Computed values

chalcopyrite AlGaP₂, vacancy-mediated Al self-diffusion, ion charge: 3, path: the easiest; HSE06 on a learned potential's paths; activation barrier for hopping: 1.81 eV
chalcopyrite As₂CdGe [No. 122], In substituting for Cd, optimal growth conditions for forming the defect; r2SCAN+rVV10 with HSE06 band edges; midgap formation energy: 0.13 eV
orthorhombic Rb₂Pt₃S₄ (rubidium platinum sulfide) [No. 69], Cr substituting for Pt, reduced coordinates (0.25, 0.25, 0), position 8e; r2SCAN+rVV10 with HSE06 band edges (remark: further charges may be stable); photoluminescence linewidth at 300 K for recombination of a conduction-band electron with the defect in charge state +1: 0.29 eV
VSbO5 [C2/c], (11-1) surface, ending in half a plane of Sb over O, from the bulk band edges; r2SCAN; valence band maximum below the vacuum level: 7.31 eV
monoclinic Ca₅N₆Si₂ [No. 12], C substituting for N, 4i site at (0.36, 0, 0.07), under the growth conditions most favorable for the defect; r2SCAN with HSE06 band edges; midgap formation energy: 0.92 eV
monoclinic HfO2 [P21/c], In on Hf's site next to Sr on Hf's site; HSE06 (remark: the host may rearrange around In_Hf–Sr_Hf(-1); the host may rearrange around Sr_Hf(0)); association energy (positive if bound) for In_Hf⁻¹ + Sr_Hf⁰ -> (In_Hf-Sr_Hf)⁻¹: 0.65 eV
K2TeI6 [P21/c], K vacancy; r2SCAN+rVV10 with HSE06 band edges (remark: further charges may be stable); zero-phonon line for electron capture in charge state 0: 1.69 eV; Franck–Condon relaxation energy on electron trapping by the 0 charge state: 0.95 eV; average vibrational quantum for electron capture by a centre of charge 0: 12 meV; lower bound on the Huang–Rhys factor S for electron capture in charge state 0: 78.5; classical barrier for nonradiative electron capture in the 0 charge state: 0.14 eV; peak emission energy Eem for electron capture at charge 0 (if radiative): 0.74 eV
tetragonal CoGa₃ intermetallic [No. 136], (111) surface, terminated by Ga over 2 Ga; r2SCAN; workfunction: 4.37 eV
orthorhombic BPS₄ [No. 23], small hole polaron; r2SCAN+rVV10 (remark: no self-trapped carrier was found); self-trapping energy: 0.00 eV
orthorhombic N₂SiZn, N self-interstitial; r2SCAN with HSE06 band edges; zero-phonon line for electron capture in charge state +1: 2.68 eV; Franck–Condon relaxation energy on electron trapping by the +1 charge state: 0.86 eV; peak emission energy Eem for electron capture at charge +1 (if radiative): 1.82 eV; photoluminescence linewidth at 300 K for recombination of a conduction-band electron with the defect in charge state +1: 0.67 eV
rhombohedral CdInPS (112̄0) [No. 160], terminated by CdInPS over CdInPS, from the bulk band edges; r2SCAN+rVV10; valence band maximum below the vacuum level: 5.65 eV
BaZnP2O7 [P-1], neutral Zn vacancy, Zn-rich; r2SCAN; unrelaxed formation energy E_f: 7.78 eV; variation of the total magnetic moment: 2 Bohr magnetons
BN, Agᵢ migration, hexagonal, 1+ charge state; HSE06 (remark: this method missed its lab check); diffusion barrier in the (0 0 1) plane: 0.03 eV
tetragonal B₂C₂Gd [No. 127]; r2SCAN; mean atomic volume: 10.5 A^3/atom
alpha-quartz O₂Si [No. 154], C substituting for Si neighboring the O self-interstitial; PBE0; transition level ε(0/+1) measured from the VBM: 2.12 eV
tetragonal Ag₂InAlSe₄ (silver indium aluminum selenide) [No. 82], Er substituting for Ag, 2a position with (x, y, z) = (0, 0, 0); r2SCAN+rVV10 with HSE06 band edges (remark: further charges may be stable; 4f levels left out); transition level ε(0/+2) measured from the VBM: 1.37 eV; transition level ε(0/+2) measured down from the CBM: 0.24 eV
hexagonal Al₄C₄Si [No. 186], B substituting for C, 2b position, (x, y, z) = (1/3, 2/3, 0.21), growth chemical potentials giving the defect its lowest E_form; r2SCAN with HSE06 band edges (remark: further charges may be stable); midgap formation energy: 1.04 eV
Ca₀.₂Sr₁.₈CuO₃ [No. 71], statistically disordered mixed crystal; r2SCAN; formation energy from the elements: -2.32 eV atom⁻¹
triclinic Sr₂Sn(Se₄)(OH)₆·6H₂O (11̄0) [No. 2], terminated by H (out of OH₃) over O, H, Sr, OH₂ (out of OH₃) and 2 O; r2SCAN+rVV10; surface energy σ: 0.40 J/m²
YB [Cmcm]; r2SCAN+rVV10; vertical distance between the top and bottom atoms of a layer: 3.10 Å; bulk layer spacing d: 6.46 Å; d_min (interlayer, atom to atom): 4.01 Å
tetragonal FeCoSn₄ intermetallic [No. 97], (110) surface, terminated by 2 Sn over Sn and FeCo and, on the other side, terminated by Sn over FeCo; r2SCAN; avg. surface energy γs: 0.65 J/m²; average tensile surface stress (τ11 + τ22)/2: 1.7 N/m
Ba3Sb2O [Pbam], (100) surface, ending in O over Ba and, on the other side, ending in Ba over Sb; r2SCAN+rVV10; avg. surface energy γs: 0.72 J/m²; filled surface-state position with respect to the VB maximum: 0.27 eV; average tensile surface stress (τ11 + τ22)/2: 1.0 N/m
Sb₁.₇₉₂Bi₀.₂₀₈S₃ [No. 62], statistically disordered mixed crystal; HSE06; calculated VBM–CBM gap: 1.87 eV
sapphire (Al₂O₃), Ga substituting for Al neighboring a vacancy on the O sublattice; HSE06 (remark: shallow levels aren't counted); q_max (most positive stable charge): 2 e; most negative stable charge state: -2 e
trigonal Ca₂Ni₃CuSi₂ (calcium nickel copper silicide) [No. 156], (0001) surface, terminated by Cu over Si; r2SCAN; workfunction: 4.78 eV
α-AgI₃O₈, vacancy on the O sublattice, 4c site (0.08, 0.25, 0.41), in equilibrium with the host's decomposition products; r2SCAN with HSE06 band edges (remark: further charges may be stable); midgap formation energy: 1.55 eV
hexagonal CFLaO₃ [No. 189], vacancy on the F sublattice, 1a position with (x, y, z) = (0, 0, 0); r2SCAN with HSE06 band edges (remark: The perfect crystal gains by a distortion that a defect or a carrier set off in another calculation, so it is probably unstable at 0 K, and these numbers are for the undistorted form; From another starting structure this defect rearranged the whole cell, so a lower form exists, its energies are upper limits, and its levels may be wrong); PL FWHM (300 K, hole capture, initial charge 0): 0.72 eV
GdOBr [P4/nmm], neutral O vacancy, O-rich; r2SCAN+rVV10; unrelaxed formation energy E_f: 6.86 eV; variation of the total magnetic moment: 0.0 Bohr magnetons
monoclinic Ag₃TaO₄ (silver tantalum oxide) [No. 15], neutral vacancy on the O sublattice, Wyckoff site 8f, x = 0.14, y = 0.27, z = 0.73, O-rich chemical potential; r2SCAN; defect formation enthalpy ΔHf: 3.16 eV
CTi₂Zn MAX phase; r2SCAN; mean atomic volume: 13.7 A^3/atom
orthorhombic La₃IrO₇ (lanthanum iridium oxide) [No. 63], (101) surface, terminated by O over O and O, from the bulk band edges; r2SCAN; E_vac − E_CBM: 4.69 eV
monoclinic NiO₇P₂Sr [No. 14], neutral vacancy on the O sublattice, Wyckoff 4e, x = 0.32, y = 0.12, z = 0.55, oxygen-rich growth conditions; r2SCAN+U; defect formation enthalpy ΔHf: 4.42 eV